First-principles data

Within MACE-MPA-0 (machine-learned potential), Pb2AlNbO6 in P4/mmm is found to have a lowest optical phonon at the zone centre (negative if imaginary) of -99.82 cm⁻¹.